DFT results

According to HSE06+D3(BJ), rhombohedral In3Se4 (R-3m, No. 166) has an E_form of -0.6 eV atom⁻¹.